DFT results

## adsorbate-free Ru(0001), band of the C-H stretch of CH bonded to two C and Co (5 modes per cell) at the reacting site after the step CoCp(CO)2 → Co(C5H5)(CO)* + CO*, 1.0 nm² cell
DFT-PBEsol results
remark: the product may have lower forms
mean length of the bonds involved in the stretch: 1.091 Å

## α-cristobalite SiO2(101) with 4.9 single silanols per nm², band of the Si-O stretch of O bonded to Hf and Si (mixed with the Hf-O stretch of O bonded to Hf and Si; one mode per cell) at the reacting site before the step O-HfCl2(OH)* + H2O → O-HfCl(OH)2* + HCl (earlier: HfCl4 binds at O-H and loses Cl as HCl, then H2O replaces the grafted group's Cl with OH, releasing HCl), 1.6 nm² cell
r2SCAN+rVV10 results
mean length of the bonds involved in the stretch: 1.622 Å
bond-parallel Cartesian force constant k∥ between the two bonded atoms: 23.7 eV/Å²
share of the assigned vibration in the band: 44 %

## hydroxylated α-Al2O3(0001), with 15.3 bridging OH per nm², band of the Hf-O stretch of O bonded to two Al and Hf (mixed with the Al-O stretch of O bonded to two Al and Hf; one mode per cell) at the reacting site before the step O-HfCl3* + H2O → O-HfCl2(OH)* + HCl (earlier: HfCl4 binds at O-H and loses Cl as HCl), 1.4 nm² cell
rev-vdW-DF2 results
mean length of the bonds involved in the stretch: 1.990 Å

## β-Si3N4(10-10) with NH2 and NH coverages of 4.5 and 4.5 nm⁻², band of the Si-N stretch of NH2 bonded to Si (3 modes per cell), 1.3 nm² cell
DFT-PBEsol results
mean length of the bonds involved in the stretch: 1.738 Å